YNiRhSi2 (space group I-4m2) by r2SCAN -> net magnetization 0.00 μ_B/atom
Cr<sub>2</sub>BrCl<sub>3</sub> (space group Pm) by r2SCAN+U+rVV10 -> net magnetization 0.00 μ_B/atom
MnFe<sub>2</sub> (space group I4<sub>1</sub>/amd) by r2SCAN -> net magnetization 0.00 μ_B/atom
VW<sub>2</sub>Cr<sub>3</sub> (space group P4/mmm) by r2SCAN -> net magnetization 0.13 μ_B/atom
MgTiAuIn (space group P4mm) by r2SCAN -> net magnetization 0.00 μ_B/atom
SrMgAmRuO6 (space group Pc) by r2SCAN -> net magnetization 0.30 μ_B/atom
SrPd<sub>2</sub>O<sub>4</sub> (space group I4<sub>1</sub>/a) by r2SCAN -> net magnetization 0.29 μ_B/atom
LaMn<sub>2</sub>Ir<sub>3</sub> (space group P6/mmm) by r2SCAN -> net magnetization 1.16 μ_B/atom
CsNaCoBr<sub>4</sub> (space group P2<sub>1</sub>/m) by r2SCAN+U+rVV10 -> net magnetization 0.00 μ_B/atom
FeIn<sub>2</sub>PuO<sub>8</sub> (space group Cmmm) by r2SCAN+U -> net magnetization 0.00 μ_B/atom
Ni<sub>15</sub>Zn<sub>4</sub>Ge (space group P4/mmm) by r2SCAN -> net magnetization 0.32 μ_B/atom
Y<sub>5</sub>Fe<sub>2</sub>Ag (space group I4/mcm) by r2SCAN -> net magnetization 0.00 μ_B/atom
Ni15RhGe4 (space group P4/mmm) by r2SCAN -> net magnetization 0.26 μ_B/atom
Ce<sub>3</sub>O<sub>4</sub>Te (space group P4/mmm) by r2SCAN+U -> net magnetization 0.25 μ_B/atom
Rb4AcPa3O12 (space group Im-3m) by r2SCAN -> net magnetization 0.03 μ_B/atom
Y<sub>3</sub>Ru<sub>4</sub>Al<sub>12</sub> (space group P6<sub>3</sub>/mmc) by r2SCAN -> net magnetization 0.04 μ_B/atom